Simulation summary

DFT-r2SCAN gives the point defect Pd_{Cu} in chalcostibite copper antimony disulfide (1 in 8) a lattice parameter a of 6.120 Å, a b-axis length of 3.781 Å, a unit-cell parameter c of 14.63 Å, an average distance from the dopant site to its 4 nearest neighbors of 2.391 Å and a relative change in mean atomic volume of 0.763 %.
DFT-HSE06 gives the (100) facet of ordered In0.6Ga0.4P0.2Sb0.8 in Imm2, #44 (8.8 Å film) a calculated min. direct gap of 1.068 eV.
PET-OMat-S (machine-learned potential) predicts that the neutral point defect Vac_{O} in plutonium oxide (PuO) in R-3m, #166 (28-atom cell, Pu-rich) (remark: doubtful) has a ΔEf of 0.57 eV.
DFT-PBEsol predicts that the point defect Se_{Cl} in potassium yttrium chloride (K3YCl6) in R-3, #148 (1 in 24) has a M_tot per cell of 1 μ_B and a maximum local spin moment of 0.650 μ_B.
DFT-PBEsol gives the neutral point defect Fe_{Al} in ordered FeGa0.5Al0.5 in Fm-3m, #225 (32-atom cell) an electronic density of states near the Fermi level (within about 0.4 eV) of 1.112 states/eV per atom, a spin polarization near the Fermi level of -45.01 %, a M_tot per cell of 12.59 μ_B and a maximum local spin moment of 2.217 μ_B.
DFT-PBEsol gives intermetallic Nb5Mo4Co in P4/mmm, #123 a volume per atom of 15.9 Å³ per atom.
DFT-HSE06 predicts that the (100) facet of intermetallic Sr2Ga3 in Fdd2, #43 (15.6 Å film) has a work function φ of 2.51 eV.
GAM gives the neutral point defect Vac_{Mg} in intermetallic MgZrCu4 in F-43m, #216 (24-atom cell) an electronic density of states near the Fermi level (within about 0.4 eV) of 0.563 states/eV per atom.
DFT-HSE06 gives the (0001) facet of intermetallic MgNi6Ga8 in R-3, #148 (9.6 Å film) a calculated band gap of 0.00 eV.
r2SCAN+rVV10 gives the (110) facet of lanthanum nickel silicide (La2Ni3Si2) in C2/m, #12 (10.4 Å film) a work function φ of 3.04 eV.
DFT-PBEsol gives PbAl2ZrO6 in P-3m1 a lowest zone-center optical phonon frequency (negative if imaginary) of 51.24 1/cm.
PBEsol+D3(BJ) predicts that the neutral point defect Vac_{Te} (6-fold site) in a sheet of ordered BiSbS1.5Te1.5 (20-atom cell) has an EA of 4.69 eV.
SevenNet-0 (machine-learned potential) gives ordered PbS0.25Se0.5Te0.25 in P4/mmm, #123 an elastic stiffness coefficient c44 of 9.87 GPa, a ν_VRH of 0.308, a polycrystalline longitudinal sound velocity of 2.903 km s⁻¹, an aggregate shear-wave velocity VS of 1.529 km s⁻¹ and an elastic Debye temperature θD of 162.4 K.
PET-OMat-S (machine-learned potential) predicts that the point defect Sr_{Ba} (7-fold site) in barium magnesium arsenide (Ba2MgAs2) in Cmc2_1, #36 (1 in 12) has a substitution energy E_sub of -0.12 eV.
TASK predicts that the (100) facet of barium magnesium arsenide (BaMg2As2) in I4/mmm, #139 (4.3 Å film) has a VBM depth below vacuum of 3.58 eV.
rMS-RPBEl predicts that the point defect La_{Ca} in intermetallic Ba2CaMg3 in P4/mmm, #123 (1 in 4) has an electronic density of states near the Fermi level (within about 0.4 eV) of 0.950 states/eV per atom.